DFT results

substitutional F at the O site in amorphous In2O3, charge -1, as a fluoride ion, with two electrons trapped near it, with F bonded to In at 2.14 Å, In at 2.42 Å, In at 2.60 Å | DFT (r2SCAN) (remark: a learned potential made the glass; in a larger cell the conduction band may take its electrons) | largest harmonic vibrational wavenumber with only the defect atoms free to move 340 cm-1 | AIM charge q(F) of that atom -0.81 e
thermal ALD of RuAl on Al-terminated RuAl(100) from Ru(dmbd)(CO)3, then Al(C2H5)3, doses: 10 Pa for 2 s then 100 Pa for 10 s, with 5 s purges, dmbd: 2,3-dimethylbutadiene | a mean-field microkinetic model on r2SCAN+rVV10//rev-vdW-DF2 (worse than guessing on published processes) (remark: this model missed its lab check; growth from the precursor alone may be false; the model has no sink for the precursor's carbon, so any that stays limits growth; no growth of RuAl, with solid C favoured; that may be false, as this functional puts deposition too far uphill; the co-reactant alone keeps depositing its own metal; not yet steady) | net number of Al atoms deposited per unit area per cycle at 200 °C 0.0058 atoms/nm² | net number of Ru atoms deposited per unit area per cycle at 200 °C 0.00 atoms/nm²
hafnium silicate (HfSiO4) (space group #141), substitutional Ti on the Si site (Ti_Si) | DFT (r2SCAN) (remark: this charge state isn't settled) | Ti–O nearest-neighbour bond length for charge +1 1.76 angstrom | magnitude of the Ti displacement from its lattice site for defect charge +1 0.06 angstrom
amorphous InGaZnO4 (cooled at 270 K/ps), O atom (neighbours Ga at 1.79 Å (which has 4 O), Ga at 1.82 Å (4 O), In at 2.55 Å (4 O); 2.3 Å from the defect) at an O vacancy (charge 0; the missing O was bonded to 2 In and 1 Ga; nearest metals In at 1.0 Å, In at 2.2 Å, Ga at 2.9 Å, Ga at 3.4 Å and Zn at 3.7 Å), 1 eV broadening, energy scale calibrated to ZnO's measured peak | LAK with a full core hole on r2SCAN geometries (remark: not checked against measurements; a learned potential made the glass; the structure isn't a minimum in HSE06) | O K-edge absorption cross section at the 1st of 3 peaks 0.97 Mb | O K-edge XANES peak height (absolute cross section, 2nd of 3 peaks) 0.50 Mb | O K-edge XANES peak cross-section (peak 3 of 3) 0.46 Mb
hydroxylated (-111) face of monoclinic-phase HfO2 with singly coordinated OH at 2.3 nm⁻² and bridging OH at 2.3 nm⁻², band of the bend of OH bonded to two Hf (mixed with the skeletal bend at OH bonded to two Hf; symmetric Hf-O stretch of OH bonded to two Hf; the 5th highest in wavenumber of 5 such; 2 modes per cell) at the reacting site after the step O-H* + HfBr4 → O-HfBr3* + HBr, simulation cell of 1.3 nm² | r2SCAN+rVV10 (remark: such values missed their lab check in r2SCAN+rVV10; the product may have lower forms; less sure, as it couples to atoms that were held) | harmonic vibrational frequency of the band's lowest mode 487 cm-1 | max. harmonic freq. in the band 491 cm-1
perovskite SrTiO3 with 2 Gd for Sr and 1 Sr vacancy in 8 formula units, lowest arrangement found, stress-free, space group Pmm2, pseudocubic axes a ≤ b ≤ c | PBEsol on r2SCAN+rVV10 geometries (remark: this method missed its lab check) | clamped-ion permittivity ε∞,a 6.11 | ε∞ (E ∥ b) 6.12 | cc component of the high-frequency dielectric tensor ε∞ 5.26
a-In–Ga–Zn–O with cation ratio In:Ga:Zn = 1:1:2, Zn atom (bonded to 4 O at 1.93 to 2.05 Å) (the lower in coupling of 2 such), pristine structure from quench run 5 | LAK on r2SCAN geometries (remark: such values missed their lab check; a learned potential made the glass) | ⁶⁷Zn NQCC (C_Q) -14.7 MHz
baddeleyite (zirconia), substitutional B on the Zr site (B_Zr), q = -1, off-site relaxation to a geometry resembling B_i + neighboring vacancy | hybrid DFT (HSE06) | boron–oxygen separation for the 6th to 7th nearest O atoms in the combined coordination environment of B and its original site 3.33 angstrom | B–O stretching force constant for the 6th to 7th nearest O among the neighbors of B and of its initial site -0.7 eV/Å²
a-SiO2 slab with 4.1 surface OH per nm², reaction [C5H9O2]* + Hf(NMe2)4 → NMe2* + [C5H9O2]Hf(NMe2)3 (Hf(NMe2)4 = tetrakis(dimethylamido)hafnium) at a full inhibitor layer of pivalic acid (bound by tBuCOOH + OH* → C5H9O2* + H2O; 2.8 per nm²), less one molecule per cell,, supercell area of 1.45 nm² | rev-vdW-DF2//r2SCAN+rVV10 (remark: not checked against measurements; one patch of a glass that a learned potential made; the slab has a lower form) | reaction energy to the adsorbed products, relative to the separated reactants -1.27 eV
the reaction CCHCH(C)O* → CCHCHC* + O* on Ir(211) | optB88-vdW//rev-vdW-DF2 (remark: not checked against measurements) | ΔrE for separately adsorbed species -1.09 eV
O_i in a-In-Ga-Zn-O (In:Ga:Zn = 2:3:1), at a site where it rests at charge 0 as a peroxide ion, with O bonded to Ga at 1.95 Å, In at 2.11 Å, and O bonded to Ga at 2.09 Å, In at 2.17 Å, In at 2.27 Å, Fermi level at the conduction band minimum, against ½O2 | hybrid DFT (HSE06) (remark: a learned potential made the glass; not checked against measurements, and a related check on crystals missed; a single hole may be bound too weakly; one site in one model; a lower form of another sort isn't counted) | charged-state formation energy (q = -1) 0.36 eV
silicon (Si), Pt at a substitutional site adjacent to an interstitial C atom (Pt_Si–C_i), charge -1, spin 1/2, about Cs symmetry, nucleus: C with 3 Si at 1.81 to 1.87 Å, part of the defect and with the most spin | DD-PBE0 on HSE06 geometries | A_iso(¹³C) 45.7 MHz | b(¹³C) (where A∥ = a + 2b) 46.1 MHz | local spin population from Voronoi analysis 0.529 electrons
the gas-phase reaction BiH2(SH) → BiH + H2S | PBE0-D3(BJ) (remark: not checked against measurements; spin-orbit coupling is treated only roughly) | 298 K reaction enthalpy 57.8 kJ mol⁻¹ | reaction entropy change at 298 K, 1 bar 117 J/(mol K)
wurtzite AlN (space group P63mc), Re on Al's site, in its lowest form at each charge | DD-r2SCAN (remark: not checked against measurements) | ε(+2/+1) − Ev 2.84 eV | linear pressure coefficient of ε(+2/+1) − E_VBM -5 meV/GPa | ∂(E_CBM − ε(+2/+1))/∂P 49 meV/GPa
single Co adatom on the Cu(111) surface alloy with 25 at.% In in the outermost layer | DFT-PBEsol (remark: not checked against measurements; the added element's arrangement is assumed) | adatom migration barrier for hopping in the most favorable direction 0.576 eV | exchange diffusion barrier with a surface atom 0.856 eV
gaseous P(NHMe)3 | PBE0-D3(BJ) | shortest centre–ligand P–N bond length 1.691 angstrom | longest P–N distance from central atom to ligand 1.725 angstrom | IAO net atomic charge on the central phosphorus atom 0.94 e | Bader charge of the central P atom 2.10 e